DFT results

Task: estimate the r²SCAN result for Pd$_3$Pb$_2$Te$_2$ (Pmmn).
Answer: states at the Fermi level 0.23 per eV per atom

Q: What does r²SCAN give for Mg4Pd2InAl (P-6m2)?
A: The states at the Fermi level is 0.32 per eV per atom.

Q: What does r²SCAN+rVV10 give for La4AsTe3 (Cmmm)?
A: The states at the Fermi level is 0.51 per eV per atom.

Q: What does r²SCAN give for SrAu$_2$ZnGa$_2$ (P-3m1)?
A: The states at the Fermi level is 0.31 per eV per atom.

Q: What does r²SCAN give for Ca$_7$Ni$_4$Si$_{13}$ (P4/m)?
A: The states at the Fermi level is 0.35 per eV per atom.

Task: estimate the r²SCAN result for Zr3Cr2Mn7 (R-3m).
Answer: states at the Fermi level 0.73 per eV per atom

Task: estimate the r²SCAN result for Zr$_6$PdZn$_5$ (Immm).
Answer: states at the Fermi level 0.60 per eV per atom

Q: What does r²SCAN give for BaLa$_2$CrN$_4$ (Cmcm)?
A: The states at the Fermi level is 0.17 per eV per atom.

Task: estimate the r²SCAN result for HfCoNiCu (Pmmm).
Answer: states at the Fermi level 0.15 per eV per atom

Task: estimate the r²SCAN result for Sc$_5$IrPd$_4$ (P4/mmm).
Answer: states at the Fermi level 0.56 per eV per atom

Task: estimate the r²SCAN result for Sr7Al4Ge9 (Fmm2).
Answer: states at the Fermi level 0.37 per eV per atom

Q: What does r²SCAN give for RhIn$_8$Bi$_2$ (Cm)?
A: The states at the Fermi level is 0.46 per eV per atom.

Task: estimate the r²SCAN result for Zr$_3$Co$_2$Au$_3$ (P-62m).
Answer: states at the Fermi level 0.55 per eV per atom

Q: What does r²SCAN give for TaMnGa (Imma)?
A: The states at the Fermi level is 0.31 per eV per atom.

Task: estimate the r²SCAN result for CaAu$_4$ZnGa$_2$ (R-3m).
Answer: states at the Fermi level 0.29 per eV per atom

Task: estimate the r²SCAN result for SrCaZn$_2$Ge$_2$ (P-3m1).
Answer: states at the Fermi level 0.11 per eV per atom